First-principles data

Compound & Symmetry & Case & Functional & Band gap of the r2SCAN run from which G0W0 starts [eV] \\
\hline
TlCu2O4 & C2/c & start: r²SCAN & DFT (r2SCAN) & 0.25 \\
CrNbO$_4$ & Cmmm, No. 65 & start: r²SCAN & DFT (r2SCAN) & 0.61 \\
Ca2MnWO6 & R3 & - & DFT (r2SCAN) & 1.86 \\
Cr2SiO4 & Fddd & - & DFT (r2SCAN) & 2.26 \\
kutnahorite (CaMn(CO$_3$)$_2$) & - & start: r²SCAN & DFT (r2SCAN) & 3.63 \\
MnO$_2$ & Pbcn, No. 60 & start: r²SCAN & DFT (r2SCAN) & 0.92 \\
CuCrF6 & R-3 & start: r²SCAN & DFT (r2SCAN) & 0.35 \\